{"compound": "Ti-V-Ir compound Ti8V2Ir", "space_group": "C2/m, monoclinic", "method": "r2SCAN", "magnetic moment per atom [Bohr magnetons per atom]": 0.00}
{"compound": "rubidium titanium bromide (Rb3TiBr6)", "space_group": "P21/c, monoclinic", "method": "r2SCAN+U+rVV10", "magnetic moment per atom [Bohr magnetons per atom]": 0.10}